Simulation summary

Task: estimate the transition-state theory on HSE06-D3(BJ)//r²SCAN+rVV10 with a ωB97M-V cluster correction result for the etch step (*Ge)(*Si)(*SiF)SiF + HF(g) → (*Si)(*SiF)SiF2 + *GeH (HF breaking the Si-Ge back bond; Ge in place of one of the site's Si neighbours) on F/Si(100)-(2×1) with F-Si-Si-F dimers (1.18 nm² surface cell) (remark: r2SCAN+rVV10 missed its lab check on barriers).
Answer: log₁₀[r(1 Torr, 25 °C)/s⁻¹] for reaction from the gas phase (r per free site) -17.7, log₁₀[r(1 Torr, 250 °C)/s⁻¹] for reaction from the gas phase (r per free site) -8.8, log₁₀[r(1 Torr, 600 °C)/s⁻¹] for reaction from the gas phase (r per free site) -4.0, log10 of the forward rate constant (s⁻¹) at 25 °C, starting from the adsorbed reactant -13.3, log10 of the forward rate constant (s⁻¹) at 250 °C, starting from the adsorbed reactant -2.4 and log10 of the forward rate constant (s⁻¹) at 600 °C, starting from the adsorbed reactant 3.4